Calculated properties

* HfZrBiSb [P-3m1, No. 164]: PBEsol elastic constant C<sub>33</sub> 137.7 GPa, elastic constant C<sub>44</sub> 94.51 GPa, ν<sub>H</sub> 0.308, longitudinal wave velocity of the polycrystalline aggregate 3.924 km s⁻¹, polycrystalline shear wave velocity 2.066 km s⁻¹, Debye temperature from elastic wave velocities 236.2 K
* NaErCl<sub>4</sub> [P2/c, No. 13]: PBEsol min. internuclear distance 2.530 Å